r2SCAN meta-GGA predicts that a Zn atom (bonded to 4 O; 3.06 Å from the defect) at an O vacancy holding one H (charge +1; as H on metal; the missing O was bonded to 1 Ga and 2 Zn; nearest metals Ga at 1.7 Å, Zn at 1.8 Å, Zn at 2.4 Å, Zn at 3.3 Å and Zn at 3.4 Å) in low-density non-crystalline InGaZnO₄ (mass density 5.53 g/cm³) (remark: not checked against measurements; a learned potential made the glass; without the cell's charged background, about 0.2 eV higher per unit of positive charge; with the core hole its sign may differ) has an initial-state Zn 1s binding-energy shift (relative to its element's mean in the defect-free film) of 0.44 eV and an initial-state Zn 1s binding-energy shift (relative to the same atom without the defect) of 0.04 eV.